First-principles data

At the PBEsol ΔSCF on r²SCAN+rVV10 geometries level, a surface Ti atom (bonded to 6 O; 1.5 Å below the adsorbate-free surface's top heavy atom) beside reacted SiH2I2 (split into H2ISi (on O) and I (on Ti)) on hydroxylated (001) face of anatase-phase TiO2 bearing 4.7 terminal OH groups per square nanometer (areal coverage of 0.78 per square nanometer) (remark: its lab check passed, but had no case like this; the real surface's full reconstruction is left out; other products may be lower; less sure, as electrons probably drifted into a level that the hole pulls down; less sure for a transition metal in a compound) shows a XPS chemical shift of Ti 2p3/2 from the substrate component of -0.57 eV.